{"compound": "rhombohedral KCoSe₂ (potassium cobalt selenide)", "space_group": "R3m", "method": "PET-OMat-S (machine-learned potential)", "shear modulus (Hill average) [GPa]": 27.94, "Young's modulus (Hill average) [GPa]": 70.59, "elastic constant C11 [GPa]": 99.96, "elastic constant C12 [GPa]": 35.85, "elastic constant C13 [GPa]": 24.40, "elastic constant C33 [GPa]": 81.85}
{"compound": "MgCaScIn", "space_group": "F-43m", "method": "PET-OMAD-S (machine-learned potential)", "shear modulus (Hill average) [GPa]": 25.17, "Young's modulus (Hill average) [GPa]": 63.67, "elastic constant C11 [GPa]": 58.66, "elastic constant C12 [GPa]": 38.37, "elastic constant C44 [GPa]": 45.47, "Poisson's ratio (Hill average)": 0.265}
{"compound": "monoclinic Ag₂AuGaF₆ (silver gold gallium fluoride)", "space_group": "C2/m", "method": "PET-MAD-S 1.6 (machine-learned potential)", "shear modulus (Hill average) [GPa]": 18.24, "Young's modulus (Hill average) [GPa]": 49.44, "Poisson's ratio (Hill average)": 0.355, "longitudinal speed of sound in a polycrystal [km/s]": 3.384, "transverse speed of sound in a polycrystal [km/s]": 1.604, "elastic Debye temperature [K]": 223.1}
{"compound": "monoclinic Br₂I₃InK₄", "space_group": "C2/m", "method": "DFT-PBEsol", "shear modulus (Hill average) [GPa]": 6.62, "Young's modulus (Hill average) [GPa]": 17.20, "highest zone-centre vibration of the computed cell [cm⁻¹]": 127.0, "energy of mixing from K4InBr5 and K4InI5 in the I4/m structure [meV/atom]": 7.240, "Poisson's ratio (Hill average)": 0.299, "longitudinal speed of sound in a polycrystal [km/s]": 2.599}